Computed values

rocksalt lithium chloride, gap: G0W0, wavelength: 157, thickness: 500 / r2SCAN with independent particles and G0W0's gap, at 157 nm / real part of the complex refractive index at 157 nm 1.93 / Δn at 157 nm 0.000; vs experimental value: refractive index 1.662 (at 589 nm, 298 K)